When tin(II) sulfide (P63mc) is calculated with optB86b-vdW, the density is 4.78 g/cm³, the energy above competing phases is 94 meV/atom and the states at Fermi level is 0.08 per eV per atom. When SnS (herzenbergite, Pnma) is measured, the density is 5.2 g/cm³ (from X-ray cell).

We ran PBE on AlLiSiS4 (I-4) and found that its density is 2.12 g/cm³ and its cohesive energy is 4.12 eV/atom.

When NaMgNbO4 (Imma) is calculated with r2SCAN, the density is 3.91 g/cm³, the energy above competing phases is 101 meV/atom and the cohesive energy is 5.65 eV/atom.

When gamma-CuBr (F-43m) is calculated with vdW-DF-cx, the density is 5.35 g/cm³. When CuBr (F-43m) is measured, the density is 5.05 g/cm³.